Simulation summary

Compound; Symmetry; Case; Theory; Remark; Result
Nb₅S₄; I4/m; -; PET-MAD-S 1.6 (machine-learned potential); without LO-TO splitting; highest zone-center phonon 364 cm⁻¹
TiPd₂In(101̄0) slab; P6₃/mmc; 11.4 Å slab; HSE06; -; computed band gap 0.00 eV